First-principles data

We ran DFT-r2SCAN on an additional O atom in a-Ti₃₅Si₂₂N₄₃ (mean over cells, at the most stable site) (remark: a most stable site has a host atom moved to another place, and a lower one may have been missed; a learned potential made the glass) and found that its distance from O to the nearest host atom is 1.77 Å and its coordination number of O is 4.3.